wurtzite GaN with Li on 4.17% of the cation sites and Si on 8.33% of the cation sites, stress-free, one quasi-random Ga42Si4Li2N48 cell, uniform polarization reversal through the layered hexagonal structure by GGA-PBEsol (remark: the same calculation in r2SCAN+rVV10 missed its lab check; real films switch at far lower fields) → intrinsic coercive field for forward switching, from the steepest slope of the energy path 40.0 MV/cm, backward intrinsic coercive field (maximum-slope estimate from the switching path) 41.5 MV/cm
BaTiO₃ perovskite, 2 Ba replaced by K and 2 Ti replaced by Ta, 8 formula units, single SQS, relaxed to zero stress by GGA-PBEsol (remark: not checked against measurements) → total energy minus the combined energy of 0.75 BaTiO₃ and 0.25 KTaO₃, each in the perovskite structure 38.9 meV per formula unit
tetragonal SrTiO₃ (I4/mcm), magnesium substitutional on titanium, spin state with total moment 0 μB for defect charge 0 and 1 μB for defect charge -1, metastable form of the defect at charge -1 by HSE06 hybrid DFT (remark: one charge is never the lowest (negative U); one vibration describes it poorly; depends on the cell's size; may include a distortion of the host itself; such values missed their lab check) → effective vibrational energy ħΩ of the charge 0 state along the 0/-1 configuration coordinate 56 meV, effective vibrational energy ħΩ of the charge -1 state along the 0/-1 configuration coordinate 25 meV
2H-MoS2 (P63/mmc) with Si on 2.08% of the S sites (7.7×10²⁰ cm⁻³), bulk layered crystal, periodic array of neutral dopants, at the undoped r2SCAN+rVV10 lattice, no spin-orbit coupling by LAK on r2SCAN+rVV10 geometries (remark: not checked against measurements; the valence band edge is ill-defined) → energy shift upon doping of the lowest component of the split valence band maximum -0.203 eV, spectral weight in the lowest-energy level arising from valence band edge splitting 53 %, energy of the second-lowest VBM-derived level in the doped crystal relative to the undoped VBM 0.393 eV, spectral weight of the second-lowest sublevel of the split valence band edge 44 %
[NiCl(H₂O)₅]2+ in water, six-coordinate octahedral, total spin 1/2 by B3LYP-D4/C-PCM with 12 explicit outer waters → average first-shell Ni–Cl distance 2.204 Å, mean Ni–O(water) bond distance 2.007 Å, number of hydrogen bonds accepted from the solute by outer-shell water molecules 10, number of H-bonds accepted from outer-shell waters 2
free-standing (100) nanosheet of β-Ga₂O₃ (C2/m) containing 6 layers of cations, indexed on a 12.2 × 3.0 × 5.8 Å cell, 2×1 cell, bare, 1 Sc for Ga per 35 Å² cell, dopants in the middle layers by one-shot HSE06 on r2SCAN+rVV10 orbitals and geometries (remark: not checked against measurements) → solution energy (taking up bixbyite Sc2O3 and giving off β-Ga2O3) 0.231 eV per Sc
Ge(C₃H₂O₄)₂(OH)₂²⁻ (aq), octahedral, singlet, ligand bound by 4 carboxyl O; ligand, in any protonation state: malonate by B3LYP-D4/C-PCM with no outer waters → O-H bond distance (most positive H) 0.968 Å, ZPVE 360.5 kJ/mol, ligancy of Ge 6
otherwise bare AlAs(110), reaction Al(CH3)2* → AlCH3* + CH3* (decomposition of an adsorbed fragment; the group's CH3 moves to a surface Al atom that is bonded to its site, and its Al atom bonds to a surface As atom that is two bonds from its site) at two bonded surface atoms (Al-CH3 and As-Al(CH3)2), 1.36 nm² simulation cell by transition-state theory on r2SCAN+rVV10 (remark: this method missed its lab check on barriers; the surface rearranged as it relaxed) → log10 k (s⁻¹) for barrier crossing from the initial state of the path, 400 °C 10.4, log10 k (s⁻¹) for barrier crossing from the initial state of the path, 550 °C 10.9, log10 k (s⁻¹) for barrier crossing from the initial state of the path, 700 °C 11.2
MoS₂ monolayer with S partially exchanged for O (2.9 × 10¹⁴ cm⁻²), recoil ejection of Mo from the surface, kick along the outward normal to Mo, 4 Mo-S and 2 Mo-O bonds to the surface, 1.66 Å below the highest atom, 1.40 nm² cell at 0 K, one trajectory at 19.8 eV recoil by r2SCAN molecular dynamics → ΔE_pot(t = 8.64 fs) 3.08 eV, ΔE_pot(t = 18.78 fs) 6.14 eV, ΔE_pot(t = 28.39 fs) 6.46 eV, ΔE_pot(t = 40.42 fs) 8.51 eV, ΔE_pot(t = 53.16 fs) 10.31 eV, ΔE_pot(t = 64.91 fs) 11.80 eV
gallium zinc oxide (amorphous, 1 Ga per 1 Zn), O atom (bonded to 3 Ga; 3.65 Å from the defect) at interstitial H (charge -1; as H on metal; nearest metals Zn at 1.7 Å, Zn at 1.7 Å, Zn at 3.2 Å, Ga at 3.3 Å and Ga at 3.3 Å) by LAK on r2SCAN geometries (remark: such values missed their lab check; a learned potential made the glass; usually not the lowest form at this charge) → ¹⁷O quadrupolar coupling constant C_Q 5.18 MHz
Pt substituting for one Ru atom at a depth of 0.3 Å in Ru(101̄1) by rev-vdW-DF2 (remark: this method missed its lab check on pure metals) → substitutional energy of Pt at the Ru site (μ_Pt and μ_Ru from the pure solids) -0.73 eV, segregation energy relative to the equivalent site 4.4 Å below the surface (negative if this site is favored) -0.71 eV
cubic OsSi (Pm3̄m), freestanding 3.09-nm-thick (100)-oriented thin film, 21-atomic-layer slab, Si termination on both surfaces, 300 K, current ∥ [010], atomic-sphere projection by r2SCAN meta-GGA (remark: magnetic here, unlike the bulk, perhaps spuriously; functionals differ widely on its moments; another spin state competes) → surface-state fraction GSS/G of the ballistic conductance (states over 75% localised within 5 Å of the surface) 30 %